Calculated properties

Q: What does r2SCAN give for the (100) surface of Ta2VO6 in I41/amd?
A: The vacuum work function is 3.54 eV.

Task: estimate the HSE06 result for orthorhombic rubidium perrhenate (RbReO4) in Pbcn, no. 60.
Answer: calculated direct gap E_g^dir 5.82 eV

Q: What does RPBE give for the (0 0 1) face of triclinic Co5Tl2O10 in P-1, no. 2 (remark: relaxed again to a volume 9% larger than its try's)?
A: The DFT (RPBE) adsorption energy for O* is 3.40 eV, the DFT (RPBE) adsorption energy for Cl* is 0.45 eV and the RPBE adsorption energy of O relative to that of Cl is 2.95 eV.

Q: What does a learned potential, on a structure that the potential relaxed and DFT didn't give for tetragonal ordered Cs0.5Na0.5CuSe2 in I-42m, no. 121?
A: The mean atomic volume of the structure optimised with a machine-learned potential and not with DFT is 27.99 A^3/atom, the MLFF formation energy E_form of the MLFF-optimised structure without DFT re-optimisation is -0.541 eV atom⁻¹ and the ΔE_MLIP vs. competing phases (MLIP-relaxed, not DFT-relaxed) is 140 meV per atom.